Computed values

According to r²SCAN, HgMg3S4 (Cmmm) has a volume of 18.7 Å³ per atom. According to BLYP+U, Be3MgS3Se (P3m1) has a hole mass (harmonic mean over directions) of 0.600 m_e, a shear modulus (Hill average) of 41.00 GPa, a Young's modulus (Hill average) of 102.8 GPa, an elastic constant C11 of 125.8 GPa and an elastic constant C12 of 41.49 GPa. According to rev-vdW-DF2, Hf2SnS2Se4 (P3m1) has a volume of 24.4 Å³ per atom. According to GGA-PBEsol, TiTaCuC (R3m) (on the lattice of TiTaAuC) has a density of states within about 0.2 eV of the Fermi level of 0.543 states/eV per atom, a mean Fermi velocity of 2.336 10⁵ m/s, a Drude plasma energy (mean over directions) of 2.202 eV, a Drude plasma energy (in the basal plane) of 2.374 eV, a Drude plasma energy (along c) of 1.808 eV and a resistivity times mean free path, ρλ (mean over directions) of 28.66 10⁻¹⁶ Ω m².